Calculated properties

Formula & Space group & System & Functional & Remark & Surface energy [J m⁻²] \\
\hline
C$_{2}$NTaTcW(01$\bar{1}$1) & P3m1 & - & DFT-r2SCAN & - & 3.04 \\
zirconium indium carbide (Zr$_{3}$In$_{2}$C$_{2}$) & R$\bar{3}$m & (0001) slab & DFT-r2SCAN & - & 0.60 \\
K$_{9}$Sb$_{7}$Sc$_{6}$Se$_{24}$(001) & C2/m & - & r²SCAN+rVV10 & - & 0.19 \\
Cs4Zr5O12 & P-3m1 & (0001) surface & r²SCAN+rVV10 & - & 0.34 \\
bismuth indium selenide (BiInSe$_{3}$) & P321 & (0001) slab & r²SCAN+rVV10 & - & 0.11 \\
gadolinium monoxide (GdO) & P6$_{3}$/mmc & (11$\bar{2}$0) slab & r²SCAN+rVV10 & - & 1.30 \\
cesium sulfide (Cs$_{2}$S) & I4/mcm & (301) slab & r²SCAN+rVV10 & perhaps lowered by a distortion & 0.19 \\
potassium lithium gadolinium fluoride (KLiGdF$_{5}$) & P2$_{1}$/c & (011) slab & DFT-r2SCAN & - & 0.48 \\
Ag$_{2}$GeRaS$_{4}$(010) & I222 & - & r²SCAN+rVV10 & - & 0.55 \\
intermetallic Y$_{6}$Ni$_{23}$(0001) & P3m1 & - & DFT-r2SCAN & - & 1.51 \\
Ag3Al5S9 & C2 & (001) surface & r²SCAN+rVV10 & - & 0.55 \\
lithium holmium sulfide (LiHoS$_{2}$) & R$\bar{3}$m & (0001) slab & DFT-r2SCAN & - & 0.38 \\
Hf3TaVSi3N & P-31m & (10-11) surface & DFT-r2SCAN & - & 2.43 \\
La3BC2N & Cmcm & (100) surface & DFT-PBEsol & - & 0.78 \\
K7La5H2O10 & P-3m1 & (0001) surface & DFT-r2SCAN & - & 0.60 \\
B-type Sc2O3 & C2/m & (20-1) surface & DFT-r2SCAN & - & 0.84 \\
intermetallic SrY$_{2}$Rh$_{9}$(02$\bar{2}$1) & R$\bar{3}$m & - & DFT-r2SCAN & - & 1.84 \\
Li2Mg2Hg3Al2S9 & P1 & (111) surface & r²SCAN+rVV10 & - & 0.65 \\
silver gold selenide (AgAuSe) & P2$_{1}$/m & (111) slab & DFT-r2SCAN & perhaps lowered by a distortion & 0.30 \\
Y2Mg2Si2Te & R3m & (11-20) surface & r²SCAN+rVV10 & perhaps lowered by a distortion & 1.00 \\
Cs2NaGaF6 & Fm-3m & (100) surface & DFT-r2SCAN & - & 0.43 \\
As$_{16}$In$_{14}$LiMgMn(10$\bar{1}$) & C2 & - & DFT-r2SCAN & - & 0.59 \\
Au$_{2}$Se$_{4}$SiZn(110) & I$\bar{4}$ & - & DFT-r2SCAN & perhaps lowered by a distortion & 0.22 \\
cesium rhenium oxide (CsRe$_{2}$O$_{6}$) & Cmmm & (150) slab & DFT-r2SCAN & - & 0.33 \\
CuHf$_{3}$InPt$_{3}$Sn$_{2}$(332) & Imm2 & - & DFT-r2SCAN & - & 1.86 \\
B$_{6}$BaKSe(100) & C222$_{1}$ & - & DFT-r2SCAN & may be polar & 0.60 \\
Hf3ReOs2N & Fd-3m & (331) surface & DFT-r2SCAN & - & 2.89 \\
Sr3NTe & Pm-3m & (100) surface & DFT-r2SCAN & - & 0.19 \\
copper tantalum oxide (Cu$_{3}$TaO$_{4}$) & C2/c & (100) slab & r²SCAN+U+rVV10 & - & 0.69 \\
Ca3Pd12Ag & Im-3m & (111) surface & DFT-r2SCAN & - & 1.15 \\
ordered Mg$_{0.5}$Cd$_{0.5}$S(302) & P4$_{1}$2$_{1}$2 & - & r²SCAN+rVV10 & - & 0.59 \\
Mg2InAl3Te4Se4 & P2 & (001) surface & r²SCAN+rVV10 & - & 0.60 \\